According to HISS, the (010) surface of SrCaO4 in C2/m (7.1 Å film) (remark: doubtful: it includes the strain energy of another functional's geometry) has a surface energy of 0.7 J/m2.

At the HSE06 hybrid DFT level, the point defect Ga_As in Ca₃AsP₂ in P6̄2m (1 in 6) (remark: doubtful: it includes the strain energy of another functional's geometry) shows a substitution energy of 2.2 eV.

According to DFT (PBEsol), the neutral point defect v_Sn in Rb₂Sn₂O₃ in R3̄m (28-atom cell, from the pure elements) (remark: doubtful) has a defect formation energy of 4.2 eV.

At the HSE06 hybrid DFT level, the point defect Br_Se (site 2 of 3) in Zn₆S₂Se₃Te in Cm (1 in 9) (remark: doubtful: it includes the strain energy of another functional's geometry) shows a substitution energy of 2.0 eV.

At the DFT-LDA level, the point defect S_N (site 2 of 5) in Ga₂Al₄N₅As in Cm (1 in 10) (remark: doubtful: it includes the strain energy of another functional's geometry) shows a substitution energy of 1.4 eV.

At the r2SCAN meta-GGA level, a (110)-oriented surface of Ti₂Ni₂AlBi in I4̄2d (6.2 Å film) shows a work function of 4.1 eV.

At the WC level, LaPt3B in P4mm shows a density of states within about 0.4 eV of the Fermi level of 0.186 states/eV per atom.

According to DFT-LDA, the point defect Au_Zn in MgHg₂ZnS₄ in R3m (1 in 4) (remark: doubtful: the moment doesn't fit the electron count, so bands are partly filled on this k-mesh) has a calculated widest gap near the Fermi level of 0.344 eV and a calculated gap between filled and empty levels of 0.000 eV.